Simulation summary

Compound	Space group	Case	Method	Result
BaAgIBr$_{2}$	No. 12	-	r2SCAN	D$_{calc}$ 4.786 g cm⁻³; ⟨d$_{NN}$⟩ 2.871 Å; a-axis lattice constant 14.98 Å; unit cell dimension b 10.03 Å; c-axis length 4.919 Å; conventional unit cell angle β 92.55 deg
Al$_{5}$P$_{2}$As$_{2}$N	No. 160	-	r2SCAN	D$_{calc}$ 3.108 g cm⁻³; ⟨d$_{NN}$⟩ 2.249 Å; a-axis lattice constant 3.788 Å; c-axis length 46.53 Å; average distance from the N site to its 4 nearest neighbors 2.150 Å
In$_{7}$As$_{2}$Sb$_{5}$	No. 160	uniaxially strained by +0.75% along [11-20]	PBEsol	a-axis lattice constant 4.525 Å; c-axis length 77.42 Å; D$_{calc}$ 5.639 g cm⁻³; ⟨d$_{NN}$⟩ 2.741 Å; min. Sb–1NN distance 2.797 Å; maximum distance from Sb to its first-shell neighbors 2.835 Å
Ag2CdSiO4	I-42m	-	r2SCAN+rVV10	effective mass of electrons 0.29 m0